Simulation summary

Q: What does r²SCAN+D3(BJ) give for ScSb<sub>3</sub>Se<sub>4</sub>S<sub>2</sub> (No. 6)?
A: The formation energy per atom is -0.70 eV atom⁻¹.

Task: estimate the MACE-MPA-0 (machine-learned potential) result for La<sub>2</sub>Ru<sub>2</sub>Ga (No. 15).
Answer: formation energy per atom -0.43 eV atom⁻¹

Task: estimate the mBEEF result for TiPtO<sub>4</sub> (No. 109) (remark: doubtful: it includes the strain energy of another functional's geometry).
Answer: formation energy per atom -1.98 eV atom⁻¹

Q: What does DFT (r2SCAN) give for AgCoF<sub>4</sub> (No. 65) (remark: not the ground state)?
A: The formation energy per atom is -1.86 eV atom⁻¹.